DFT results

Crystal; Space group; Theory; Bulk modulus B [GPa]
Ag2 F6 Te1; R-3, no. 148; HSE06+D3(BJ); 25
F1 Ge1 Sr1; R-3m, no. 166; PBEsol; 59
RuC2; Immm; PBEsol; 297
Cu2 In1 Si1 Sr2; P4mm, no. 99; PET-OMat-S (machine-learned potential); 40
BeGeN2; I-42d; PBEsol; 202
Hf1 Ir1 Sn1; F-43m, no. 216; r2SCAN; 161
WNbRuCu; P2/m; PBEsol; 253
Hf3 Sc1 Ti2; P-62m, no. 189; MACE-MPA-0 (machine-learned potential); 108
Cu1 In1 La2 Si2; P-6m2, no. 187; PBEsol; 79
Cu2 Hf1 Zn1; Fm-3m, no. 225; LDA; 162
Al2 Ga3 P2 Sb3; R3m, no. 160; PBEsol; 62
Ga2Al2N3Sb; Cmm2; PBEsol; 122
Ba3 N2 S2 Sr2; Cm, no. 8; PBEsol; 42
Mg1 Ni2 P2; I4/mmm, no. 139; PET-OMat-S (machine-learned potential); 135
Mo2ZrCN2; P3m1; PET-MAD-S 1.6 (machine-learned potential); 262
Mo2IrZn; P4/mmm; SevenNet-0 (machine-learned potential); 253
Al3 Ga1 N3 Sb1; Cm, no. 8; PET-MAD-S 1.6 (machine-learned potential); 90
Al1 As1 Ga2 In2 P4; Cm, no. 8; PET-OMat-S+D3(BJ) (machine-learned potential); 72
Cd3Zn3Se2Te4; Cm; Stillinger-Weber (force field); 56
As2 Ba1 Fe4 P2 Sr1; Amm2, no. 38; HSE06; 91
Al3 Ga1 Zr2; R-3m, no. 166; PET-MAD-S 1.6 (machine-learned potential); 111
Mo1 O6 W1; P-1, no. 2; PBEsol; 40
Mg2Ge2PBi2As; C2; PBEsol; 44
PtPdCd; C2/m; PET-OMat-S (machine-learned potential); 146
Lu2ZrO5; C2/c; SevenNet-l3i5 (machine-learned potential); 156
InGaOSe2; Cc; PBEsol; 15
Al3 Cd1 Ru2; P4/mmm, no. 123; HSE06; 121
O8 Si3 W1; Immm, no. 71; SevenNet-l3i5 (machine-learned potential); 241
Na2CdSnTe4; I-4; PBEsol; 19
Mo1 Ta2 W1; P4/mmm, no. 123; EAM (force field); 229
EuAl2GaSi; I4mm; PBEsol; 73
Ti4MoWC4; Pm; PBEsol; 243